* Al(C₂H₅)₂Cl adsorbed on CoAl(110) exposing both Al and Co atoms: rev-vdW-DF2 d_min(Al–Co), adsorbate Al to surface Co 2.49 angstrom, shortest aluminum-aluminum bond from adsorbate to surface 2.85 angstrom, d_min(Cl–Co), adsorbate Cl to surface Co 2.32 angstrom, longest aluminum-carbon bond length in the adsorbate 2.04 angstrom, longest C–C bond in the adsorbed species 1.53 angstrom, d_Al–Cl of the adsorbed species 2.38 angstrom